Computed values

* clean Ru(0001), reaction HfCp(NMe2)3 → C11H22HfN3* + H* (by C-H scission; HfCp(NMe2)3 = (cyclopentadienyl)tris(dimethylamido)hafnium) at a full inhibitor layer of bis(dimethylamino)dimethylsilane (bound by SiMe2(NMe2)2 → SiC6H17N2* + ½ H2; 1.9 per nm²), less one molecule per cell,, 1.57 nm² surface unit cell: r2SCAN+rVV10 (remark: not checked against measurements) ΔE‡ relative to the separated reactants -1.23 eV, surface reaction barrier starting from the adsorbed state 0.56 eV, shift of the transition-state energy by the inhibitor, inhibited less uninhibited surface, each at its best site 1.82 eV, ΔEr for forming the adsorbed products from the non-interacting reactants -2.14 eV
* Zr in place of Hf at the 180° domain wall on (010) in polar orthorhombic (Pca21) HfO2, with the tetragonal pattern kept and the polar layers in register, at -1% biaxial strain across the polar axis, charge 0, defect at (0, 0, 0) of the non-polar parent's cell, one defect per 53 Å² of wall, wall moving with oxygen staying in its cation tetrahedron: PBEsol on r2SCAN+rVV10 geometries (remark: not checked against measurements) activation energy for the domain wall to step through the defect (easier direction) 0.143 eV, Ea for the wall step through the defect, harder direction 0.175 eV, overall migration barrier of the domain wall past the defect in the easier direction 0.211 eV, overall activation energy for the domain wall to cross the defect, harder direction 0.213 eV, domain-wall motion barrier without the defect, for the same wall area 0.182 eV
* O-site F dopant in a-Ga2O3, O position with first-shell Ga at 1.83, 1.91, 1.92 Å in the undefected host, EF at the CB minimum, (1/2)F2 and (1/2)O2 as energy references: DD-PBE0 (remark: a learned potential made the glass; not checked against measurements; one site in one model; the ion has left its site, so it's more like an interstitial near a neutral vacancy) defect formation energy E^f[X^q] for q = -1 -0.03 eV
* Cl replacing Si at the (112)[1-10] STGB in C11b WSi2, substitutional for Si in the GB plane, 0.82 nm² per solute: r2SCAN (remark: not checked against measurements; the solute relaxes over 1 Å off that site) solute binding energy relative to a substitutional site in bulk WSi2, negative if bound -2.47 eV
* diamond cubic Si (space group Fd-3m), defect pair of a Co interstitial defect and substitutional Al, charge 0, spin 1, about C3v symmetry, nucleus: Si with 4 Si at 2.35 to 2.36 Å, 4.58 Å from the atom with the most spin, mean of 3 alike: DD-PBE0 on HSE06 geometries Voronoi atomic spin population ρ 0.009 electrons
* amorphous indium-gallium oxide (1:1 In:Ga), O atom (bonded to 1 In and 2 Ga at 1.82 to 2.19 Å), quenched sample no. 1, free of defects: HSE06 on r2SCAN geometries (remark: such values missed their lab check; a learned potential made the glass) C_Q(¹⁷O) 6.95 MHz
* V-substituted 2H-MoSe2 (P63/mmc, 12.5% of the Mo sublattice, 2.0×10²¹ dopants/cm³), layered bulk, neutral dopants in a periodic supercell, undoped r2SCAN+rVV10 lattice parameters, without SOC: r2SCAN on r2SCAN+rVV10 geometries (remark: not checked against measurements) mean energy of the majority-spin V d level in the conduction band (above the valence band edge) 1.43 eV, bottom of the majority-spin V d level in the conduction band (above the valence band edge) 0.840 eV, top of the majority-spin V d level in the conduction band (above the valence band edge) 2.45 eV, filling of the majority-spin V d level in the conduction band 0.0 %, share on V of the majority-spin V d level in the conduction band 39 %
* anatase TiO2 with 1 La for Ti and 1 F for O in 16 formula units, lowest arrangement found, stress-free, space group Pm, the ideal anatase cell's axes a ≤ b: LDA (remark: not checked against measurements; includes local shifts around the defects) average polar shift of Ti in the a direction 0.011 Å, mean polar off-centring of titanium along the b axis 0.000 Å, mean polar off-centring of titanium along the c axis 0.002 Å
* gas-phase electron-impact dissociative ionization Sn(NH2)4 + e⁻ → NH2⁺ + Sn(NH2)3 + 2e⁻: PBE0-D3(BJ)//ωB97X-D3(BJ) (remark: not checked against measurements) thermochemical threshold at 0 K 14.06 eV
* amorphous InGaZnO4 quenched at 270 K/ps, O atom (bonded to 2 Ga and 1 Zn at 1.83 to 1.95 Å), quenched sample no. 4, free of defects: HSE06 on r2SCAN geometries (remark: such values missed their lab check; a learned potential made the glass) C_Q(¹⁷O) 5.88 MHz
* RuAl (space group Pm-3m), slip by [001] on (110), under 3% tensile strain along the plane's normal, counting the work against that constant stress: LDA on r2SCAN geometries (remark: not checked against measurements) unstable stacking fault energy γ_usf with relaxation only normal to the slip plane 933 mJ/m²
* bare monoclinic HfO2(001), ordered monolayer of the carboxylic acid C9H18O2 (R-COOH → RCOO* + H*, R = octyl, H* on a surface anion), 2.53 molecules per nm², 2 per cell: optB88-vdW on rev-vdW-DF2 geometries (remark: this kind of calculation missed its lab check; such changes were mostly too negative; includes a rearrangement of the surface) work function shift relative to the uncoated surface, from the vacuum potential step in the absence of band bending -1.62 eV